Sn$_{5}$CaSe$_{6}$ [C2/m], holes
functional: HSE06 with spin–orbit coupling
S at carrier concentration 1e+18 cm⁻³ and T = 900 K: 66 μV/K
S at carrier concentration 1e+19 cm⁻³ and T = 900 K: 297 μV/K
S at carrier concentration 1e+20 cm⁻³ and T = 900 K: 213 μV/K
S at carrier concentration 1e+21 cm⁻³ and T = 900 K: 83 μV/K

Al$_{2}$Ca$_{5}$Sb$_{6}$ [Pbam], holes
functional: HSE06 with spin–orbit coupling
S at carrier concentration 1e+18 cm⁻³ and T = 900 K: 63 μV/K
S at carrier concentration 1e+19 cm⁻³ and T = 900 K: 300 μV/K
S at carrier concentration 1e+20 cm⁻³ and T = 900 K: 221 μV/K
S at carrier concentration 1e+21 cm⁻³ and T = 900 K: 40 μV/K

CrAg$_{3}$O$_{4}$F [P$\bar{4}$3m], conduction-band electrons
functional: r2SCAN with spin–orbit coupling
remark: The undoped crystal's own electrons and holes change the coefficient by 10 μV/K or more up to 10¹⁸ per cm³ at 900 K, and the second set's often at heavier doping and lower temperature too. Those values hang on the gap, and on giving electrons and holes the same relaxation time. r2SCAN usually makes a gap too narrow. HSE06 gives these bands a gap of 2.45 eV
S at carrier concentration 1e+18 cm⁻³ and T = 900 K: -790 μV/K
S at carrier concentration 1e+19 cm⁻³ and T = 900 K: -640 μV/K
S at carrier concentration 1e+20 cm⁻³ and T = 900 K: -443 μV/K
S at carrier concentration 1e+21 cm⁻³ and T = 900 K: -250 μV/K

ZnSiAsP [Cc], holes
functional: HSE06 with spin–orbit coupling
S at carrier concentration 1e+18 cm⁻³ and T = 900 K: 656 μV/K
S at carrier concentration 1e+19 cm⁻³ and T = 900 K: 460 μV/K
S at carrier concentration 1e+20 cm⁻³ and T = 900 K: 276 μV/K
S at carrier concentration 1e+21 cm⁻³ and T = 900 K: 130 μV/K

Zn$_{2}$MgO$_{3}$ [Immm], conduction-band electrons
functional: HSE06 with spin–orbit coupling
S at carrier concentration 1e+18 cm⁻³ and T = 900 K: -469 μV/K
S at carrier concentration 1e+19 cm⁻³ and T = 900 K: -275 μV/K
S at carrier concentration 1e+20 cm⁻³ and T = 900 K: -108 μV/K

CaN$_{6}$ [Fddd], holes
functional: HSE06 with spin–orbit coupling
S at carrier concentration 1e+18 cm⁻³ and T = 900 K: 878 μV/K
S at carrier concentration 1e+19 cm⁻³ and T = 900 K: 680 μV/K
S at carrier concentration 1e+20 cm⁻³ and T = 900 K: 482 μV/K
S at carrier concentration 1e+21 cm⁻³ and T = 900 K: 282 μV/K

Zr2Pd2InSb [I-42d], electrons
functional: HSE06 with spin–orbit coupling
S at carrier concentration 1e+18 cm⁻³ and T = 900 K: -222 μV/K
S at carrier concentration 1e+19 cm⁻³ and T = 900 K: -378 μV/K
S at carrier concentration 1e+20 cm⁻³ and T = 900 K: -281 μV/K
S at carrier concentration 1e+21 cm⁻³ and T = 900 K: -109 μV/K

CdCl2 [R-3m], electrons
functional: HSE06 with spin–orbit coupling
S at carrier concentration 1e+18 cm⁻³ and T = 900 K: -510 μV/K
S at carrier concentration 1e+19 cm⁻³ and T = 900 K: -314 μV/K
S at carrier concentration 1e+20 cm⁻³ and T = 900 K: -138 μV/K